Simulation summary

ordered Ga2Te2.5Se0.5 [Cm] was studied in r2SCAN+D3(BJ) (remark: doubtful), where its mean electron mass equals 0.26 electron masses.

Within HISS, IrAgS2 [P-3m1] is found to have a mean electron mass of 0.31 electron masses.

Zr3Ca4O10 [I4/mmm] was studied in r2SCAN+rVV10, where its mean electron mass equals 0.55 electron masses.

Within DFT-PBEsol, PbCdSe2 [Pmc21] is found to have a mean electron mass of 0.45 electron masses.

Al3In2AsSb4 [R3m] was studied in DFT-HSE06, where its mean electron mass equals 0.10 electron masses.

NaGaS2 [I4/mcm] was studied in DFT-HSE06, where its mean electron mass equals 0.26 electron masses.

HgCd2Mg2Te5 [Imm2] was studied in OFR2, where its mean electron mass equals 0.12 electron masses.

Mg2CdZnO4 [P-4m2] was studied in DFT-PBEsol, where its mean electron mass equals 0.24 electron masses.

Within r2SCAN+D3(BJ), vacancy-ordered double perovskite Cs2ZrBr6 [Fm-3m] (remark: doubtful) is found to have a mean electron mass of 1.67 electron masses.

Rb2K2SSe [P4mm] was studied in MS2, where its mean electron mass equals 0.33 electron masses.

Within WC, AlRb3H6 [Fm-3m] is found to have a mean electron mass of 0.36 electron masses.

Within AM05, RbIBr2 [R-3m] is found to have a mean electron mass of 0.86 electron masses.

Within AM05, AgBC4P4 [P-43m] is found to have a mean electron mass of 1.90 electron masses.

ZnSrO2 [P3121] was studied in DFT-PBEsol, where its mean electron mass equals 0.36 electron masses.

K2BaSrI6 [C2/m] was studied in DFT-r2SCAN, where its mean electron mass equals 0.78 electron masses.

Within DFT (LDA), AlCdZnNaSe3S [P1] is found to have a mean electron mass of 0.15 electron masses.

BeCa3N2O [P4/mmm] was studied in SCAN, where its mean electron mass equals 0.37 electron masses.

Cs2SrGe2Se2S2 [C2/m] was studied in DFT-PBEsol, where its mean electron mass equals 0.30 electron masses.

Within DFT-PBEsol, ordered ZnSe0.4Te0.6 [R3m] is found to have a mean electron mass of 0.08 electron masses.

ScSbSe3 [P21/m] was studied in DFT-PBEsol, where its mean electron mass equals 0.58 electron masses.

PtCaH2 [R-3m] was studied in SCAN+rVV10, where its mean electron mass equals 0.23 electron masses.

GaB2P3 [Imm2] was studied in WC, where its mean electron mass equals 0.32 electron masses.

Within LAK, Na2TlInBr4 [P2/m] (remark: doubtful) is found to have a mean electron mass of 0.59 electron masses.

FeLiO6Cl [P312] was studied in LDA+U (remark: doubtful), where its mean electron mass equals 2.65 electron masses.

TiLi2I6 [R-3] was studied in DFT (LDA) (remark: doubtful), where its mean electron mass equals 1.36 electron masses.

Within DFT-r2SCAN, BAl3P3Sb [Amm2] is found to have a mean electron mass of 0.37 electron masses.

MgSbSe2I [C2/m] was studied in DFT-r2SCAN, where its mean electron mass equals 0.34 electron masses.

Within DFT-r2SCAN, Zn3Hg2MgTe6 [P3m1] is found to have a mean electron mass of 0.08 electron masses.

Within DFT-PBEsol, Rb2ThBr2I4 [C2/m] is found to have a mean electron mass of 1.41 electron masses.

Li2BaTe2 [I4/mmm] was studied in DFT-PBEsol (remark: doubtful), where its mean electron mass equals 0.36 electron masses.

Within DFT-r2SCAN, WCaSe2O2 [I41] is found to have a mean electron mass of 0.80 electron masses.

Within DFT-PBEsol, PbSbO2I [P21/m] (remark: doubtful) is found to have a mean electron mass of 0.63 electron masses.